Simulation summary

Compound, Symmetry, System, Theory, Remark, Vacuum work function [eV]
InIr2Ti, P4/mmm, "(110) surface plane, thickness t = 8.4 Å", DFT-HSE06, -, 4.57
FeHf4Si, P4/mcc, "(101) surface plane, thickness t = 8.2 Å", DFT (LDA), -, 3.64
FeScZr2, -, "(001) slab, around 8 Å in thickness, indices relative to the ordered structure's axes", DFT-r2SCAN, -, 3.69
IrPdSr4, C2/c, "(001) surface plane, thickness t = 6.4 Å", r2SCAN+SOC, -, 2.48
MgMnP, P4/nmm, "(100) surface plane, thickness t = 9.3 Å", DFT-PBEsol, -, 4.06
AuRh2Y2, P4/mbm, "(100) surface plane, thickness t = 7.1 Å", DFT-PBEsol, -, 3.27
RhSi2Y2, -, "(100) slab, thickness ≈ 13 Å, indices referred to the ordered cell, Sc substituted for the outermost Y", DFT-r2SCAN, -, 3.82
InSr4Zn, P4/mmm, "(110) surface plane, thickness t = 11.2 Å", DFT-r2SCAN, -, 2.70
Fe2Ga3, P-3m1, "(0001) surface plane, thickness t = 9.8 Å", HSEsol, -, 4.80
PdRh2, I4/mmm, "(100) surface plane, thickness t = 8.1 Å", DFT-PBEsol, -, 4.80
TaNbAgS4, -, "neutral Ag-on-Nb antisite in a sheet, 28-atom cell", r2SCAN+SOC, doubtful, 5.53
V2MoPd, P4/mmm, "(110) surface, 8.7 Å film", DFT-PBEsol, -, 4.70
HgTl, Pm-3m, "(110) surface, 13.3 Å film", DFT-HSE06, doubtful, 3.62
La4AgAl, P4/mmm, "(101) surface, 10.9 Å film", r2SCAN+SOC, -, 2.54
Ir2MgTi2, -, "(101) slab, thickness ≈ 11 Å, indices referred to the ordered cell, Rh substituted for the outermost Ir", DFT-r2SCAN, -, 3.71
AsSb3Sc6Se2, C2/m, "(010) surface plane, thickness t = 11.8 Å", DFT-r2SCAN, -, 3.69